CoIr in P-6m2, (11-20) facet, thickness t = 6.6 Å
functional: DFT-LDA
density of states within about 0.2 eV of the Fermi level: 1.768 states/eV per atom
spin polarisation near the Fermi level: -23.31 %
largest spin moment on one atom: 1.684 μB

Y2Hf2N3 in C2/m, (001) surface, 16.4 Å film
functional: HSE
calculated band gap: 0.00 eV

Na2Li2NpO5 in Cm
functional: GGA-PBEsol
largest spin moment on one atom: 0.903 μB

Sr2Sn, (001) film, about 10 Å thick, with Ca for the outermost Sr
functional: HISS
calculated band gap: 0.64 eV

CoHgZr in P-62m
functional: OFR2
remark: doubtful: it includes the strain energy of another functional's geometry
formation energy: -0.12 eV per atom

CNTiV in R3m, neutral interstitial carbon, 32 atoms/cell
functional: r²SCAN
largest shift of a host atom: 0.551 Å

AgInP<sub>2</sub>Se<sub>6</sub> in P-31c, two-dimensional crystal, 2-layer stack
functional: HSE06+D3
calculated band gap: 1.76 eV

CrW<sub>8</sub> in I4/mmm, neutral chromium on the tungsten site (14-fold site), 27 atoms/cell
functional: GGA-PBEsol
density of states within about 0.4 eV of the Fermi level: 0.598 states/eV per atom

BeS<sub>4</sub>Te<sub>3</sub>Zn<sub>6</sub> in Cm, neutral interstitial beryllium, 28-atom cell, chemical potentials of the pure elements
functional: GGA-PBEsol
formation energy: 2.42 eV

Nb<sub>5</sub>Ru in Cmmm
functional: DFT-LDA
calculated band gap: 0.00 eV

Cd<sub>3</sub>Mg<sub>3</sub>O<sub>8</sub>Zn<sub>2</sub> in Amm2, neutral magnesium monovacancy (site 2 of 3), 32 atoms/cell
functional: HSE
remark: doubtful: the run may have ended in a false, metastable or unconverged electronic or spin state
calculated widest gap near the Fermi level: 1.537 eV
calculated gap between filled and empty levels: 0.000 eV
largest spin moment on one atom: 0.392 μB

Be<sub>2</sub>N<sub>3</sub>P in Cmc2<sub>1</sub>, tin substituting for phosphorus, 1 in every 6 substituted
functional: r²SCAN
calculated gap between filled and empty levels: 0.000 eV

Mg3ZnHgSTe4 in Cm
functional: HSE
calculated band gap: 1.00 eV

AuI in Fddd, bromine substituting for iodine, 1 in every 16 substituted
functional: HSE
calculated widest gap near the Fermi level: 2.694 eV
calculated gap between filled and empty levels: 2.694 eV

Ge<sub>3</sub>Hf<sub>4</sub>SiV<sub>4</sub> in Amm2
functional: MACE-MPA-0 (machine-learned potential)
volume: 16.5 Å³ per atom

MgRh<sub>2</sub>Zn<sub>2</sub> in P4/mbm, (100) facet, thickness t = 13.8 Å
functional: r²SCAN
work function: 4.29 eV

CaGe<sub>2</sub>NiSi in I4mm, (100) facet, thickness t = 6.3 Å
functional: vdW-DF-cx
remark: doubtful: it includes the strain energy of another functional's geometry
surface energy: 1.09 J/m²

IrNi<sub>2</sub>Sb<sub>6</sub> in P-31m
functional: MACE-MPA-0 (machine-learned potential)
remark: without LO-TO splitting
highest zone-center phonon frequency: 227 cm⁻¹

Al<sub>3</sub>Sc<sub>2</sub>Zn in P6<sub>3</sub>/mmc
functional: MACE-MPA-0 (machine-learned potential)
volume: 17.8 Å³ per atom

LaPdCd in P-62m, (10-10) surface, 6.6 Å film
functional: r²SCAN
density of states within about 0.2 eV of the Fermi level: 0.768 states/eV per atom

K<sub>2</sub>SeSnTe in P2<sub>1</sub>/m
functional: HSE
mean electron effective mass: 0.34 electron masses

Al<sub>5</sub>Ga<sub>3</sub>P<sub>8</sub> in Amm2, zinc substituting for gallium (site 2 of 2), 1 in every 6 substituted
functional: SOGGA
remark: doubtful: it includes the strain energy of another functional's geometry
substitution energy: 1.14 eV

Rb2PdH2 in I4/mmm, (110) surface, 9.0 Å film
functional: DFT-LDA
calculated band gap: 1.21 eV

BaGa<sub>2</sub>In<sub>2</sub>Mg in P-3m1
functional: DFT-LDA
density of states within about 0.4 eV of the Fermi level: 0.500 states/eV per atom

CaCu<sub>2</sub>Zn<sub>2</sub> in I4/mmm, neutral interstitial copper, 25-atom cell, chemical potentials of the pure elements
functional: PET-OMAD-S (machine-learned potential)
formation energy: 0.80 eV

BrCrSe in P3m1, two-dimensional crystal, 2-layer stack
functional: rVV10
remark: doubtful
electron affinity: 4.21 eV

Pd8AuSn6 in R-3, (10-11) surface, 12.4 Å film
functional: r²SCAN
remark: doubtful: it includes the strain energy of another functional's geometry
surface energy: 1.09 J/m²

O<sub>4</sub>SnV in I4<sub>1</sub>md, (110) facet, thickness t = 6.9 Å
functional: HSE
largest spin moment on one atom: 0.965 μB

NbS<sub>3</sub>SeW in P3m1, neutral sulfur monovacancy (site 1 of 6), 48 atoms/cell
functional: GFN1-xTB (tight binding)
remark: doubtful: it relaxed to a cell whose proportions differ from the given one's by over 8%
density of states within about 0.4 eV of the Fermi level: 0.532 states/eV per atom

Ca3NTe in Pm-3m
functional: LAK
density of states within about 0.4 eV of the Fermi level: 0.311 states/eV per atom

alpha-B<sub>2</sub>Mo in P6/mmm, (11-20) facet, thickness t = 7.5 Å
functional: GGA-PBEsol
density of states within about 0.2 eV of the Fermi level: 0.653 states/eV per atom

Al<sub>8</sub>CoHf<sub>2</sub> in P4/mmm, neutral aluminum monovacancy (site 2 of 3), 33 atoms/cell
functional: r²SCAN+SOC
density of states within about 0.4 eV of the Fermi level: 0.341 states/eV per atom